Computed values

formula	theory	nearest neighbours (Mn–Se) [Å]
α-manganese selenide	r2SCAN	2.71